HSE03 predicts that layered LiCrO2 (ε_[0001] = -0.8%, uniaxial) (remark: not the ground state) has a calculated band gap of 3.80 eV.

r2SCAN meta-GGA gives PbGe2Se2Te (P3m1) a directionally averaged hole effective mass (harmonic mean) of 0.312 mₑ.

TPSS gives Sc3CoAu2 (P4/mmm) a DOS within ~0.2 eV of EF of 0.644 states/eV per atom, a spin polarisation of the electronic states near the Fermi level of 12.89 % and a largest single-site spin moment (m_max) of 1.036 μ_B.

vdW-DF3-opt2 gives PtAg (Fd-3m) (remark: doubtful) a DOS within ~0.2 eV of EF of 0.500 states/eV per atom.